Simulation summary

Within r²SCAN, F7 K2 Pu2 (space group Cmmm) is found to have a sizes of spin moments (with spin-orbit coupling, Pu) of 4.61 μB and a net spin moment (with spin-orbit coupling) of 10.71 μB per formula unit.

Pa2 Se5 Tl2 (space group Cmce) was studied in r²SCAN+rVV10, where its sizes of spin moments (with spin-orbit coupling, Pa) equals 0.74 μB.

Na3Bi2UTe6 (space group C2/m) was studied in r²SCAN+rVV10, where its sizes of spin moments (with spin-orbit coupling, U) equals 2.59 μB.

Within r²SCAN+U+rVV10, Bi1 I6 Mn1 Rb1 (space group P312) is found to have a sizes of spin moments (with spin-orbit coupling, Mn) of 4.63 μB.

Eu3 N1 Pb1 (space group Pm3̄m) was studied in r²SCAN+rVV10, where its sizes of spin moments (with spin-orbit coupling, Eu) equals 6.51 μB, its sizes of spin moments (with spin-orbit coupling, Pb) equals 0.15 μB, its sizes of spin moments (with spin-orbit coupling, N) equals 0.30 μB and its net spin moment (with spin-orbit coupling) equals 20.07 μB per formula unit.

Within r²SCAN, Hf2 N3 Ti1 (space group Immm) is found to have a sizes of spin moments (with spin-orbit coupling, Ti) of 0.53 μB.

Co2 Fe1 Pt9 (space group P4/mmm) was studied in r²SCAN, where its sizes of spin moments (with spin-orbit coupling, Fe) equals 3.54 μB, its sizes of spin moments (with spin-orbit coupling, Co) equals 2.28 μB, its sizes of spin moments (with spin-orbit coupling, Pt) equals 0.33 μB and its net spin moment (with spin-orbit coupling) equals 10.69 μB per formula unit.

Mg2 Na3 O6 W1 (space group C2/m) was studied in r²SCAN+U, where its sizes of spin moments (with spin-orbit coupling, W) equals 0.42 μB.

Ta3FeRu2 (space group Cmmm) was studied in r²SCAN, where its sizes of spin moments (with spin-orbit coupling, Fe) equals 2.16 μB and its net spin moment (with spin-orbit coupling) equals 2.09 μB per formula unit.

Within r²SCAN+rVV10, Cl5 Cs2 F1 Os1 (space group I4mm) is found to have a sizes of spin moments (with spin-orbit coupling, Os) of 0.88 μB.

Within r²SCAN, Ag1 Hf1 O7 Si2 (space group C2) is found to have a sizes of spin moments (with spin-orbit coupling, Ag) of 0.47 μB.

Co3 Cu1 F12 Tl2 (space group P1) was studied in r²SCAN+U, where its sizes of spin moments (with spin-orbit coupling, Cu) equals 0.80 μB.

CsLiAmO3 (space group Cmcm) was studied in r²SCAN, where its sizes of spin moments (with spin-orbit coupling, Am) equals 4.55 μB and its net spin moment (with spin-orbit coupling) equals 4.84 μB per formula unit.

Within r²SCAN+rVV10, I10 La6 Tc1 (space group P1̄) is found to have a sizes of spin moments (with spin-orbit coupling, La) of 0.14 μB and a sizes of spin moments (with spin-orbit coupling, Tc) of 0.24 μB.

Within r²SCAN, Cu6 Mn1 Se8 W1 (space group P4̄m2) is found to have a sizes of spin moments (with spin-orbit coupling, Mn) of 3.48 μB and a net spin moment (with spin-orbit coupling) of 3.01 μB per formula unit.

Within r²SCAN, Hf3 Pd12 V1 (space group P4/mmm) is found to have a sizes of spin moments (with spin-orbit coupling, V) of 1.89 μB and a net spin moment (with spin-orbit coupling) of 1.76 μB per formula unit.

Eu1 Pt2 Si2 (space group I4/mmm) was studied in r²SCAN, where its sizes of spin moments (with spin-orbit coupling, Eu) equals 6.68 μB.

Within r²SCAN, Am2 O7 Sc1 Ta1 (space group Imma) is found to have a sizes of spin moments (with spin-orbit coupling, Am) of 5.20 μB and a net spin moment (with spin-orbit coupling) of 11.70 μB per formula unit.

Within r²SCAN, Ac1 Mo1 O6 Pa1 (space group Pc) is found to have a sizes of spin moments (with spin-orbit coupling, Mo) of 0.97 μB and a net spin moment (with spin-orbit coupling) of 1.99 μB per formula unit.

Rb2SrUSe4 (space group P2/m) was studied in r²SCAN+rVV10, where its sizes of spin moments (with spin-orbit coupling, U) equals 1.89 μB and its net spin moment (with spin-orbit coupling) equals 1.91 μB per formula unit.

Cu2 Np1 Se5 Sr2 (space group C2/m) was studied in r²SCAN+rVV10, where its sizes of spin moments (with spin-orbit coupling, Np) equals 2.96 μB.

Li1 Mn1 O1 Te1 (space group Pmma) was studied in r²SCAN, where its sizes of spin moments (with spin-orbit coupling, Mn) equals 3.16 μB.

Fe2 Sc7 Te2 (space group Imm2) was studied in r²SCAN, where its sizes of spin moments (with spin-orbit coupling, Fe) equals 2.27 μB and its net spin moment (with spin-orbit coupling) equals 1.31 μB per formula unit.

Within r²SCAN, Fe1 Ga1 Ir6 (space group P4/mmm) is found to have a sizes of spin moments (with spin-orbit coupling, Fe) of 3.19 μB and a net spin moment (with spin-orbit coupling) of 3.66 μB per formula unit.

Within r²SCAN+rVV10, CmAt₂ (space group R3m) is found to have a sizes of spin moments (with spin-orbit coupling, Cm) of 7.12 μB and a net spin moment (with spin-orbit coupling) of 7.85 μB per formula unit.

Within r²SCAN, Ag3 F12 Na4 Pb1 (space group Im3̄) is found to have a sizes of spin moments (with spin-orbit coupling, Ag) of 0.56 μB and a net spin moment (with spin-orbit coupling) of 2.98 μB per formula unit.

Within r²SCAN+U, Ag2 F8 Ni1 Tl1 (space group P2/m) is found to have a sizes of spin moments (with spin-orbit coupling, Ag) of 0.31 μB and a sizes of spin moments (with spin-orbit coupling, Ni) of 1.71 μB.

Within r²SCAN, Co1 Se8 Ta8 (space group Pnma) is found to have a sizes of spin moments (with spin-orbit coupling, Co) of 0.70 μB.

UB2C (space group Pmma) was studied in r²SCAN, where its sizes of spin moments (with spin-orbit coupling, U) equals 1.26 μB.

Ba1 F7 W1 (space group P2₁/m) was studied in r²SCAN+U, where its sizes of spin moments (with spin-orbit coupling, W) equals 0.45 μB and its net spin moment (with spin-orbit coupling) equals 0.98 μB per formula unit.

Within r²SCAN+U, Ba2 Be2 O6 U1 (space group R3̄m) is found to have a sizes of spin moments (with spin-orbit coupling, U) of 1.59 μB and a net spin moment (with spin-orbit coupling) of 1.92 μB per formula unit.

Within r²SCAN+rVV10, F8 Os1 Pb2 (space group P1̄) is found to have a sizes of spin moments (with spin-orbit coupling, Os) of 0.92 μB.